DFT results

When a Ga atom (bonded to 5 O; 2.95 Å from the defect) at interstitial H (charge -1; as H on metal; nearest metals In at 1.8 Å, Ga at 2.2 Å, Zn at 2.6 Å, Zn at 2.7 Å and Ga at 2.9 Å) in amorphous In-Ga-Zn-O (In:Ga:Zn = 5:1:6) is calculated with HSE06 on r2SCAN geometries (remark: such values missed their lab check; a learned potential made the glass; usually not the lowest form at this charge), the quadrupole coupling C_Q of ⁷¹Ga is 14.6 MHz.
We ran HSE06 on r2SCAN geometries on a Ga atom (bonded to 5 O; to 4 O without the defect; 3.93 Å from the defect) at an O vacancy holding one H (charge +1; as H on metal; the missing O was bonded to 2 Ga and 2 Zn; nearest metals Ga at 2.2 Å, Zn at 2.4 Å, Ga at 2.4 Å, Zn at 2.6 Å and Ga at 3.5 Å) in amorphous Ga-Zn-O with Ga:Zn = 2:1 (remark: such values missed their lab check; a learned potential made the glass; the sign means little, as η is near 1) and found that its quadrupole coupling C_Q of ⁷¹Ga is 14.7 MHz.
When a Ga atom (bonded to 4 O at 1.84 to 1.87 Å) in amorphous In-Ga-O with In:Ga = 1:2 (melt-quench model no. 7, without defects) is calculated with LAK on r2SCAN geometries (remark: such values missed their lab check; a learned potential made the glass), the quadrupole coupling C_Q of ⁷¹Ga is 12.7 MHz.
When a Ga atom (bonded to 4 O; 3.40 Å from the defect) at interstitial H (charge -1; as H on metal; nearest metals Ga at 1.6 Å, Zn at 1.8 Å, Ga at 2.9 Å, Ga at 3.2 Å and In at 3.4 Å) in amorphous In-Ga-Zn-O (In:Ga:Zn = 3:2:1) is calculated with LAK on r2SCAN geometries (remark: such values missed their lab check; a learned potential made the glass; usually not the lowest form at this charge), the quadrupole coupling C_Q of ⁷¹Ga is 25.2 MHz.
When a Ga atom (bonded to 4 O and 1 H; to 4 O without the defect; 1.68 Å from the defect) at an O vacancy holding one H (charge +1; as H on metal; the missing O was bonded to 2 Ga and 1 Zn; nearest metals Zn at 1.6 Å, Ga at 1.7 Å, Ga at 3.1 Å, Ga at 3.1 Å and Ga at 3.3 Å) in amorphous In-Ga-Zn-O (In:Ga:Zn = 1:4:1) is calculated with r2SCAN (remark: such values missed their lab check; a learned potential made the glass), the quadrupole coupling C_Q of ⁷¹Ga is 11.4 MHz and the field-gradient asymmetry η is 0.62.
We ran LAK on r2SCAN geometries on a Ga atom (bonded to 4 O at 1.81 to 1.88 Å) in amorphous Ga-Zn-O with Ga:Zn = 5:1 (melt-quench model no. 3, without defects) (remark: such values missed their lab check; a learned potential made the glass) and found that its quadrupole coupling C_Q of ⁷¹Ga is 23.9 MHz.
When a Ga atom (bonded to 4 O at 1.82 to 1.94 Å) in amorphous In-Ga-O with In:Ga = 3:1 (melt-quench model no. 8, without defects) is calculated with r2SCAN with semicore states (remark: such values missed their lab check; a learned potential made the glass), the quadrupole coupling C_Q of ⁷¹Ga is 18.9 MHz.
We ran r2SCAN on a Ga atom (bonded to 4 O; 2.98 Å from the defect) at interstitial H (charge -1; as a hydroxyl; nearest metals Zn at 2.3 Å, Zn at 2.3 Å, Zn at 2.6 Å, Zn at 2.7 Å and In at 2.8 Å) in amorphous In-Ga-Zn oxide (In:Ga:Zn = 1:3:6) (remark: such values missed their lab check; a learned potential made the glass; metals trap two of the electrons, and in HSE06 such forms are almost never as stable as charge +1) and found that its quadrupole coupling C_Q of ⁷¹Ga is -13.7 MHz and its field-gradient asymmetry η is 0.37.
When a Ga atom (bonded to 5 O; 3.67 Å from the defect) at an O vacancy (charge 0; the missing O was bonded to 3 Ga; nearest metals Ga at 1.5 Å, Ga at 2.0 Å, Ga at 2.1 Å, In at 3.5 Å and Ga at 3.7 Å) in amorphous In-Ga-O with In:Ga = 1:5 is calculated with HSE06 on r2SCAN geometries (remark: such values missed their lab check; a learned potential made the glass), the quadrupole coupling C_Q of ⁷¹Ga is 16.1 MHz.
We ran HSE06 on r2SCAN geometries on a Ga atom (bonded to 5 O; 2.56 Å from the defect) at interstitial H (charge +1; as a hydroxyl; nearest metals Zn at 2.3 Å, In at 2.4 Å, Ga at 2.6 Å, In at 2.6 Å and Ga at 2.8 Å) in amorphous In-Ga-Zn-O (In:Ga:Zn = 1:2:1) (remark: such values missed their lab check; a learned potential made the glass) and found that its quadrupole coupling C_Q of ⁷¹Ga is -28.8 MHz.
We ran r2SCAN with semicore states on a Ga atom (bonded to 4 O at 1.79 to 1.90 Å) in amorphous In-Ga-Zn-O (In:Ga:Zn = 2:3:1) (melt-quench model no. 8, without defects) (remark: such values missed their lab check; a learned potential made the glass) and found that its quadrupole coupling C_Q of ⁷¹Ga is -21.6 MHz.
When a Ga atom (bonded to 5 O at 1.82 to 2.10 Å) in amorphous In-Ga-Zn oxide (In:Ga:Zn = 1:1:4) (defect-free, quenched sample 6) is calculated with LAK on r2SCAN geometries (remark: such values missed their lab check; a learned potential made the glass), the quadrupole coupling C_Q of ⁷¹Ga is -22.7 MHz.